{"compound": "free-standing 1T-ZrSe2 monolayer with Fe at the Zr site", "method": "HSE", "remark": "a carrier spreads over the cell; such sites, shapes and spins missed their lab check", "Fe–Se bond length to the nearest neighbor (q = 0) [angstrom]": 2.63, "Fe Bader charge, charge state 0 [e]": 1.24}